Simulation summary

Q: What does r²SCAN give for Sm-type Y?
A: The 4d-projected electron count per Y site in the occupied bands is 2.0 and the DOS-weighted average of E − EF over occupied Y 4d states is -0.98 eV.

Q: What does r2SCAN+rVV10 give for Ba2K4GeSb4 [No. 9]?
A: The 3p-projected electron count per K site in the occupied bands is 6.0, the DOS-weighted average of E − E_VBM over occupied K 3p states is -14.71 eV, the 5p-projected electron count per Ba site in the occupied bands is 6.0, the DOS-weighted average of E − E_VBM over occupied Ba 5p states is -13.55 eV, the 4s-projected electron count per Ge site in the occupied bands is 1.4 and the DOS-weighted average of E − E_VBM over occupied Ge 4s states is -8.73 eV.

Task: estimate the r2SCAN+U result for Ag3CrP2O8 [No. 12].
Answer: 2p-projected electron count per O site in the occupied bands 5.1 and DOS-weighted average of E − E_VBM over occupied O 2p states -3.88 eV

Q: What does r²SCAN give for BaBiO3 [C2/m]?
A: The 2p-projected electron count per O site in the occupied bands is 5.1 and the DOS-weighted average of E − EF over occupied O 2p states is -2.73 eV.

Q: What does r²SCAN give for SrScMg2 [P4/mmm]?
A: The 3d-projected electron count per Sc site in the occupied bands is 2.1 and the DOS-weighted average of E − EF over occupied Sc 3d states is -0.86 eV.

Task: estimate the r²SCAN result for Ga4Co4Y3 [No. 217].
Answer: 4p-projected electron count per Ga site in the occupied bands 2.4 and DOS-weighted average of E − EF over occupied Ga 4p states -2.56 eV

Task: estimate the r²SCAN result for CuAlSnS4 [Imma].
Answer: 3p-projected electron count per S site in the occupied bands 4.7 and DOS-weighted average of E − E_VBM over occupied S 3p states -3.34 eV

Q: What does r²SCAN give for In4Pd2Dy5 [No. 55]?
A: The 5p-projected electron count per In site in the occupied bands is 2.3 and the DOS-weighted average of E − EF over occupied In 5p states is -2.17 eV.

Q: What does r²SCAN give for LiTeF5 [No. 9]?
A: The 5s-projected electron count per Te site in the occupied bands is 1.6, the DOS-weighted average of E − E_VBM over occupied Te 5s states is -7.16 eV, the 5p-projected electron count per Te site in the occupied bands is 1.5, the DOS-weighted average of E − E_VBM over occupied Te 5p states is -4.31 eV, the 2p-projected electron count per F site in the occupied bands is 5.6 and the DOS-weighted average of E − E_VBM over occupied F 2p states is -2.79 eV.

Task: estimate the r²SCAN result for NiZr4Si [No. 124].
Answer: 4d-projected electron count per Zr site in the occupied bands 3.1, DOS-weighted average of E − EF over occupied Zr 4d states -1.56 eV, 3d-projected electron count per Ni site in the occupied bands 8.8, DOS-weighted average of E − EF over occupied Ni 3d states -2.35 eV, 3p-projected electron count per Si site in the occupied bands 3.0 and DOS-weighted average of E − EF over occupied Si 3p states -2.96 eV

Task: estimate the r²SCAN result for HfZn2F8 [No. 12].
Answer: 3d-projected electron count per Zn site in the occupied bands 10, DOS-weighted average of E − E_VBM over occupied Zn 3d states -2.73 eV, 5d-projected electron count per Hf site in the occupied bands 1.4, DOS-weighted average of E − E_VBM over occupied Hf 5d states -3.66 eV, 2p-projected electron count per F site in the occupied bands 5.7 and DOS-weighted average of E − E_VBM over occupied F 2p states -2.52 eV

Q: What does r²SCAN give for SnIn2Ir2RhY3 [No. 38]?
A: The 5p-projected electron count per Sn site in the occupied bands is 2.7 and the DOS-weighted average of E − EF over occupied Sn 5p states is -3.20 eV.

Q: What does r²SCAN give for AlGaZn2Sr [No. 107]?
A: The 3p-projected electron count per Al site in the occupied bands is 3.1 and the DOS-weighted average of E − EF over occupied Al 3p states is -2.37 eV.

Q: What does r²SCAN give for Pd9Y2La [No. 166]?
A: The 5d-projected electron count per La site in the occupied bands is 1.9, the DOS-weighted average of E − EF over occupied La 5d states is -2.74 eV, the 4f-projected electron count per La site in the occupied bands is 0.2, the DOS-weighted average of E − EF over occupied La 4f states is -2.21 eV, the 4d-projected electron count per Y site in the occupied bands is 1.8 and the DOS-weighted average of E − EF over occupied Y 4d states is -2.81 eV.

Q: What does r2SCAN+rVV10 give for Cs2GeCl4 [No. 139]?
A: The 5p-projected electron count per Cs site in the occupied bands is 6.0, the DOS-weighted average of E − E_VBM over occupied Cs 5p states is -8.26 eV, the 4s-projected electron count per Ge site in the occupied bands is 1.9, the DOS-weighted average of E − E_VBM over occupied Ge 4s states is -6.69 eV, the 4p-projected electron count per Ge site in the occupied bands is 1.6 and the 3p-projected electron count per Cl site in the occupied bands is 5.6.

Q: What does r²SCAN give for GaPtMg2Ba [No. 107]?
A: The 4p-projected electron count per Ga site in the occupied bands is 3.1 and the DOS-weighted average of E − EF over occupied Ga 4p states is -1.78 eV.

Task: estimate the r²SCAN result for CuTiGe [No. 189].
Answer: 4p-projected electron count per Ge site in the occupied bands 3.5 and DOS-weighted average of E − EF over occupied Ge 4p states -3.76 eV

Task: estimate the r2SCAN+U result for PuTl3Rb2O6 [No. 12].
Answer: 4p-projected electron count per Rb site in the occupied bands 5.9, DOS-weighted average of E − E_VBM over occupied Rb 4p states -9.99 eV, 6s-projected electron count per Tl site in the occupied bands 1.7, DOS-weighted average of E − E_VBM over occupied Tl 6s states -3.72 eV, 6p-projected electron count per Tl site in the occupied bands 0.7 and DOS-weighted average of E − E_VBM over occupied Tl 6p states -2.51 eV

Q: What does r²SCAN give for Sr2ZrSnO6 [P21/c]?
A: The 4d-projected electron count per Zr site in the occupied bands is 1.8, the DOS-weighted average of E − E_VBM over occupied Zr 4d states is -2.59 eV, the 5s-projected electron count per Sn site in the occupied bands is 0.6, the DOS-weighted average of E − E_VBM over occupied Sn 5s states is -5.93 eV, the 5p-projected electron count per Sn site in the occupied bands is 0.9 and the DOS-weighted average of E − E_VBM over occupied Sn 5p states is -3.45 eV.

Q: What does r2SCAN+rVV10 give for Ba4BiOTe [Cmcm]?
A: The 5p-projected electron count per Ba site in the occupied bands is 5.9, the DOS-weighted average of E − EF over occupied Ba 5p states is -14.87 eV, the 6s-projected electron count per Bi site in the occupied bands is 1.8, the DOS-weighted average of E − EF over occupied Bi 6s states is -10.89 eV, the 6p-projected electron count per Bi site in the occupied bands is 4.8 and the DOS-weighted average of E − EF over occupied Bi 6p states is -2.43 eV.

Task: estimate the r2SCAN+rVV10 result for CuFrO [No. 63].
Answer: 3d-projected electron count per Cu site in the occupied bands 9.6, DOS-weighted average of E − E_VBM over occupied Cu 3d states -2.40 eV, 2p-projected electron count per O site in the occupied bands 5.2 and DOS-weighted average of E − E_VBM over occupied O 2p states -3.72 eV

Task: estimate the r2SCAN+rVV10 result for Zn2HgCs2Br6 [No. 2].
Answer: 5p-projected electron count per Cs site in the occupied bands 6.0, DOS-weighted average of E − E_VBM over occupied Cs 5p states -7.02 eV, 5d-projected electron count per Hg site in the occupied bands 10, DOS-weighted average of E − E_VBM over occupied Hg 5d states -4.27 eV, 3d-projected electron count per Zn site in the occupied bands 10 and DOS-weighted average of E − E_VBM over occupied Zn 3d states -5.87 eV

Q: What does r2SCAN+U give for Al4V2O9 [P-3c1]?
A: The 3p-projected electron count per Al site in the occupied bands is 0.7, the DOS-weighted average of E − E_VBM over occupied Al 3p states is -5.86 eV, the 3d-projected electron count per V site in the occupied bands is 3.1, the DOS-weighted average of E − E_VBM over occupied V 3d states is -2.36 eV, the 2p-projected electron count per O site in the occupied bands is 5.1 and the DOS-weighted average of E − E_VBM over occupied O 2p states is -4.59 eV.

Q: What does r²SCAN give for Cr2Sr2OSe2F2 [No. 139]?
A: The 3d-projected electron count per Cr site in the occupied bands is 4.6, the DOS-weighted average of E − E_VBM over occupied Cr 3d states is -2.32 eV, the 2p-projected electron count per O site in the occupied bands is 5.1, the DOS-weighted average of E − E_VBM over occupied O 2p states is -5.75 eV, the 4p-projected electron count per Se site in the occupied bands is 5.1 and the DOS-weighted average of E − E_VBM over occupied Se 4p states is -3.68 eV.